Calculated properties

Sb substituting for Si at the coincidence interface of C54 TiSi2(001) with Si-terminated 3C-SiC(111) (1 solute atom/0.59 nm², supercell matching 3:7 surface cells, rotation θ = 10.7°, ε(SiC) = 1.6%, 1%, with a < b < c) was studied in DFT (PBEsol) (remark: not checked against measurements; an idealized interface, with no sites tried inside the SiC), where its minimum segregation energy over all sites, relative to a substitutional site in bulk TiSi$_{2}$ (negative if bound) equals -0.05 eV. Ru-for-Ti substitution at the (131) twin interface in TiSi$_{2}$ with the C54 structure (0.73 nm² of boundary area per solute atom, cell axes in order of increasing length a, b, c) was studied in RPBE (remark: not checked against measurements), where its minimum segregation energy over all sites, relative to a substitutional site in bulk TiSi$_{2}$ (negative if bound) equals -0.27 eV. S substituting for Ti at the metastable form of the coincidence interface of C54 TiSi2(001) with N-terminated TiN(111) (substituting for Ti 1.7 Å from the interface plane, one solute atom per 1.38 nm², matched at 7:19 surface cells, rotated by 4.2°, TiN strained by -3.1% and -3.6%, with a the shortest axis and c the longest) was studied in DFT (r2SCAN) (remark: not checked against measurements; an idealized interface, with no sites tried inside the TiN; the clean interface may be only metastable; the solute relaxes over 1 Å off that site), where its segregation energy from substitutional solution in the TiSi$_{2}$ bulk (negative when the solute is bound) equals -1.84 eV. Si substituting for Ti at the metastable form of the coincidence interface of C54 TiSi2(001) with N-terminated wurtzite AlN(000-1) (1 antisite per 0.79 nm², 4:9 surface-cell coincidence, twist 0.1°, AlN strain 2.5% and 1.9%, axes set so that a < b < c) was studied in DFT (PBEsol) (remark: not checked against measurements; an idealized interface, with no sites tried inside the AlN; the clean interface may be only metastable; the antisite atom relaxes over 1 Å off that site), where its minimum segregation energy over all sites, relative to a substitutional site in bulk TiSi$_{2}$ (negative if bound) equals -3.25 eV.